Calculated properties

Formula, Case, Method, Remark, Core-level C 1s binding-energy shift (relative to C bonded to 3 H and N in gaseous Ta(NMe2)5) [eV], Initial-state part of the C 1s shift (relative to C bonded to 3 H and N in gaseous Ta(NMe2)5) [eV], Final-state (screening) part of the C 1s shift (relative to C bonded to 3 H and N in gaseous Ta(NMe2)5) [eV]
amorphous SiO2 with a surface OH density of 4.1 nm⁻², "C atom (in C6H18N3Ta; bonded to 3 H and N; one of 6 alike) of the adsorbed product of the step O-H* + O-Ta(NMe2)4* → (O)2Ta(NMe2)3* + HNMe2 (earlier: Ta(NMe2)5 binds at O-H and loses NMe2 as HNMe2), coverage 0.69 per nm²", r2SCAN ΔSCF on r2SCAN+rVV10 geometries, "not checked against measurements; one small patch, and a learned potential made the glass; the surface is metastable, as it has a lower form; the product may have lower forms", 0.24, 0.69, -0.45